Q: What does DFT-PBEsol give for Ti2Si [P4/nmm]?
A: The density of states within about 0.2 eV of the Fermi level is 0.873 states/eV per atom, the Drude plasma energy (mean over directions) is 3.560 eV, the Drude plasma energy (in the basal plane) is 3.832 eV, the Drude plasma energy (along c) is 2.939 eV, the resistivity times mean free path, ρλ (mean over directions) is 12.77 10⁻¹⁶ Ω m² and the resistivity times mean free path, ρλ (in the basal plane) is 11.42 10⁻¹⁶ Ω m².

Q: What does PET-MAD-S 1.6 (machine-learned potential) give for SrCu2Se2 [I4/mmm]?
A: The bulk modulus is 64 GPa.